r²SCAN gives La2MnCrO6 (P-1, #2) a computed smallest direct gap of 0.79 eV.